Simulation summary

DFT (r2SCAN) run on Cu3C in P6322 finished: mass density = 7.714 g/cm³, average nearest-neighbor distance ⟨dNN⟩ = 1.954 Å, cell parameter a = 4.665 Å, c = 4.628 Å, average of the 6 shortest interatomic distances from the C site = 1.954 Å
DFT (r2SCAN) run on K2HfF4Br2 in C2/m finished: formation enthalpy = -3.11 eV/atom
HSEsol run on Mg3RhGa2 in Immm, +2% uniaxial strain along [100] (remark: doubtful: it relaxed to a cell whose proportions differ from the given one's by over 8%) finished: density of states N(E) averaged over approximately EF ± 0.2 eV = 0.368 states/eV per atom, strain-induced change in total energy = 1.637 meV per atom, tension-positive uniaxial stress = 1.065 GPa
r2SCAN+rVV10 run on CdSbP in P3m1 (remark: without LO-TO splitting) finished: highest-frequency Γ mode without LO–TO splitting = 247 cm⁻¹
DFT (r2SCAN) run on B2AsP in P3m1, 3 + 3 superlattice finished: lattice thermal conductivity (κxx + κyy + κzz)/3 at 300 K = 298.5 W/m·K, basal-plane (⊥ c) lattice thermal conductivity at T = 300 K = 397.6 W/m·K, c-axis component of the lattice thermal conductivity tensor at 300 K = 100.2 W/m·K, isotopically pure lattice thermal conductivity κ_pure at 300 K, averaged over x, y and z = 322.2 W/m·K
DFT (LDA) run on SnCSi in P3m1 (remark: doubtful: the cell is unstable against strain in DFT) finished: C11 = 189.4 GPa, C12 = 62.29 GPa, C13 = 55.93 GPa, C33 = -14.05 GPa, C44 = -70.21 GPa
rev-vdW-DF2 run on Zn2PtAg in P4/mmm finished: density of states N(E) averaged over approximately EF ± 0.2 eV = 0.285 states/eV per atom
HISS run on Ta3Fe3Ni3AlGa2 in Imm2 finished: density of states N(E) averaged over approximately EF ± 0.4 eV = 0.167 states/eV per atom, degree of spin polarisation around EF = 57.98 %, maximum local spin moment = 1.791 μB